When an O atom (bonded to 1 In, 1 Ga and 1 Zn; to 1 In, 1 Ga and 2 Zn without the defect; 3.10 Å from the defect) at an O vacancy holding one H (charge -1; as H on metal; the missing O was bonded to 1 In and 2 Zn; nearest metals Zn at 1.2 Å, In at 1.9 Å, Zn at 2.1 Å, Ga at 3.1 Å and Zn at 3.7 Å) in low-density amorphous InGaZnO4 (5.53 g/cm³) is calculated with LAK on r²SCAN geometries (remark: such values missed their lab check; a learned potential made the glass; metals trap two of the electrons, and in HSE06 such forms are almost never as stable as charge +1; includes a lasting rearrangement of the glass), the ¹⁷O quadrupolar coupling constant C_Q is 3.72 MHz.
We ran HSE06 on r²SCAN geometries on an O atom (bonded to 1 In, 1 Ga and 2 Zn at 1.97 to 2.15 Å) in amorphous In-Ga-Zn-O (In:Ga:Zn = 4:2:3) (defect-free, melt-quenched sample 2) (remark: such values missed their lab check; a learned potential made the glass) and found that its ¹⁷O quadrupolar coupling constant C_Q is 4.05 MHz.